First-principles data

Q: What does r²SCAN give for Ba3CaTiWO9 (P63mc)?
A: The field gradient Vzz (Ca) is -1.03 ×10²¹ V/m², the field gradient's asymmetry (Ca) is 0.00, the quadrupole coupling size (Ca) is 1.01 MHz, the highest NQR line (Ca) is 0.217 MHz, the field gradient Vzz (Ti) is 3.40 ×10²¹ V/m² and the field gradient's asymmetry (Ti) is 0.00.

Task: estimate the r²SCAN result for K2ZnSnO4 (I-4).
Answer: mean Bader basin volume (K) 19.1 Å³, mean Bader basin volume (Zn) 11.5 Å³, mean Bader basin volume (Sn) 13.8 Å³ and mean Bader basin volume (O) 17.1 Å³

Task: estimate the r2SCAN+rVV10 result for C15H19IN2O2S (P-1).
Answer: field gradient Vzz (S) 7.32 ×10²¹ V/m², field gradient's asymmetry (S) 0.10, quadrupole coupling size (S) 12.3 MHz, highest NQR line (S) 6.15 MHz, field gradient Vzz (I) 7.59 ×10²¹ V/m² and field gradient's asymmetry (I) 0.69

Q: What does r2SCAN+rVV10 give for C13H10Br2FNO (P-1)?
A: The mean Bader basin volume (C) is 10.0 Å³, the mean Bader basin volume (H) is 5.6 Å³, the mean Bader basin volume (O) is 19.0 Å³, the mean Bader basin volume (N) is 13.3 Å³, the mean Bader basin volume (Br) is 37.6 Å³ and the mean Bader basin volume (F) is 15.9 Å³.

Q: What does r²SCAN give for Th2N2Te (I4/mmm)?
A: The electrons per atom (filled shells, Th 6d) is 1.9, the band centre from the valence band top (filled shells, Th 6d) is -3.08 eV, the electrons per atom (filled shells, Th 5f) is 0.7, the band centre from the valence band top (filled shells, Th 5f) is -1.72 eV, the electrons per atom (filled shells, N 2p) is 3.8 and the band centre from the valence band top (filled shells, N 2p) is -2.23 eV.

Task: estimate the r2SCAN+rVV10 result for Cs2KInBi2 (Ibam).
Answer: field gradient Vzz (Cs) -6.71 ×10²¹ V/m², field gradient's asymmetry (Cs) 0.33, quadrupole coupling size (Cs) 0.556 MHz, highest NQR line (Cs) 0.118 MHz, field gradient Vzz (K) 2.03 ×10²¹ V/m² and field gradient's asymmetry (K) 0.72

Q: What does r2SCAN+rVV10 give for TlAuBr6 (P-1)?
A: The hole density of states mass is 5.9 m_e, the effective density of valence states at 300 K is 3.6e+20 per cm³ and the distance to the next valence band is 0.03 eV.

Q: What does r2SCAN+rVV10 give for La3ScSb5 (P63/mcm)?
A: The nearest neighbours (Sc–Sb) is 2.94 Å, the nearest neighbours (Sb–Sb) is 3.20 Å and the nearest neighbours (La–Sb) is 3.24 Å.

Task: estimate the r²SCAN result for NbMnAu2 (P4/mmm).
Answer: mean Bader charge (Nb) 1.01 e, mean Bader charge (Mn) 0.85 e and mean Bader charge (Au) -0.93 e

Q: What does r2SCAN shifted to the HSE06 gap give for Gd2Hf2O7 (C2/m)?
A: The refractive index at long wavelengths is 1.85, the electronic permittivity is 3.42, the refractive index at 589 nm is 1.88, the birefringence at long wavelengths is 0.036, the birefringence at 589 nm is 0.038 and the Abbe number is 46.

Q: What does r²SCAN give for Sc5InAl4 (P4/mmm)?
A: The interband ε2 (0.5 eV) is 22, the interband ε2 (0.75 eV) is 19, the interband ε2 (1 eV) is 23, the interband ε2 (1.25 eV) is 30, the interband ε2 (1.5 eV) is 36 and the interband ε2 (2 eV) is 27.

Task: estimate the r²SCAN result for Dy2Ni12As7 (P-6) (remark: metallic, and in good metals electrons carry most of the heat).
Answer: bulk over shear modulus 3.00, longitudinal sound speed 5.06 km/s, transverse sound speed 2.43 km/s, mean sound speed 2.73 km/s, Debye temperature 341 K and minimum lattice thermal conductivity 0.97 W/(m K)

Q: What does r2SCAN+rVV10 give for Ba6PtP (C2/m)?
A: The shear modulus is 7.5 GPa, the Young's modulus is 18.7 GPa, the Poisson ratio is 0.25, the density is 4.21 g/cm³, the hydrostatic bulk modulus is 11.6 GPa and the universal anisotropy index is 0.87.

Q: What does r²SCAN give for the 99Ru Mössbauer spectrum of MgMnRu2C (P4/mmm)?
A: The isomer shift against Ru metal (Ru) is -0.36 mm/s.

Q: What does r2SCAN+rVV10 give for FrFe2Te3 (Cmcm)?
A: The electron mass (along c) is 2.0 m_e, the electron mass (along b) is 2.9 m_e and the electron mass (along a) is 3.8 m_e.

Task: estimate the r²SCAN result for CuZnAl (Pnma).
Answer: reflectance (450 nm) 59 %, reflectance (550 nm) 61 %, reflectance (633 nm) 70 % and reflectance (650 nm) 71 %

Q: What does HSE06 give for Cu2BS3 (Cc)?
A: The calculated band gap is 0.00 eV.

Q: What does r2SCAN+rVV10 give for C32H26N2O4 (P-1)?
A: The nearest neighbours (C–H) is 1.08 Å, the nearest neighbours (C–O) is 1.22 Å, the nearest neighbours (C–C) is 1.38 Å and the nearest neighbours (C–N) is 1.40 Å.

Q: What does r²SCAN give for Rb4MgH6 (P4/mnc)?
A: The energy above hull is 53 meV/atom, the cohesive energy is 1.95 eV/atom and the density is 2.50 g/cm³.

Q: What does r2SCAN+rVV10 give for chalcopyrite cadmium tin phosphide (I-42d)?
A: The field gradient Vzz (Cd) is 2.08 ×10²¹ V/m², the field gradient's asymmetry (Cd) is 0.00, the field gradient Vzz (Sn) is -0.22 ×10²¹ V/m², the field gradient's asymmetry (Sn) is 0.00, the field gradient Vzz (P) is -6.16 ×10²¹ V/m² and the field gradient's asymmetry (P) is 0.78.

Task: estimate the r²SCAN result for Y3Zr2NbN6 (C2/m).
Answer: interband ε2 (3 eV) 2.4 and interband ε2 (5 eV) 4.1

Q: What does r²SCAN give for La2CoNiSi4 (Amm2)?
A: The field gradient Vzz (Co) is 0.95 ×10²¹ V/m², the field gradient's asymmetry (Co) is 0.00, the quadrupole coupling size (Co) is 9.61 MHz, the highest NQR line (Co) is 2.06 MHz, the field gradient Vzz (Ni) is 1.59 ×10²¹ V/m² and the field gradient's asymmetry (Ni) is 0.76.

Task: estimate the r²SCAN result for ScTiW2C3 (Cm).
Answer: quadrupole coupling size (Ti) 11.9 MHz and highest NQR line (Ti) 2.55 MHz

Task: estimate the r²SCAN result for ScZr11 (P6/mmm).
Answer: unscreened plasma energy of free electrons 2.43 eV, least unscreened plasma energy over polarisations 2.30 eV, lowest plasmon 7.94 eV, plasmonic quality −ε1/ε2 at 633 nm 0.11, sunlight absorbed by an opaque piece 37 % and daylight through a 10 nm film 19 %

Task: estimate the r²SCAN result for LaRhPd2Al4 (R-3m).
Answer: field gradient Vzz (Pd) -1.73 ×10²¹ V/m², field gradient's asymmetry (Pd) 0.00, quadrupole coupling size (Pd) 27.6 MHz and highest NQR line (Pd) 8.29 MHz

Q: What does r2SCAN+rVV10 give for RbAuPSe2S (C2/m)?
A: The calculated least direct gap with spin-orbit coupling is 1.44 eV.

Task: estimate the r²SCAN result for W2Ru3Ir3 (Pm).
Answer: electrons per atom (filled shells, W 5d) 4.8, band centre from the Fermi level (filled shells, W 5d) -3.35 eV, electrons per atom (filled shells, Ru 4d) 7.2, band centre from the Fermi level (filled shells, Ru 4d) -3.04 eV, electrons per atom (filled shells, Ir 5d) 7.8 and band centre from the Fermi level (filled shells, Ir 5d) -3.79 eV

Task: estimate the r²SCAN result for Mg4TiNb3N8 (R-3m).
Answer: interband ε2 (3 eV) 8.8 and interband ε2 (5 eV) 4.8

Q: What does r²SCAN give for Sr2Cu4GaGe3 (P-4m2)?
A: The width of hyperbolic range is 0.00 eV and the mean interband ε2 from 800 to 2500 nm is 27.

Task: estimate the r²SCAN result for LaPd8Al4 (I4/mmm).
Answer: absorption of a small sphere in water (400 to 700 nm) 19 μm²/μm³ and absorption of a small sphere in water (700 to 1350 nm) 5.3 μm²/μm³

Task: estimate the r2SCAN+rVV10 result for C13H14OS (P-1).
Answer: distance to the next valence band 0.00 eV

Task: estimate the r2SCAN+U result for CaPbCu2F8 (I-4).
Answer: nearest neighbours (Cu–F) 1.89 Å, nearest neighbours (Ca–F) 2.31 Å and nearest neighbours (Pb–F) 2.47 Å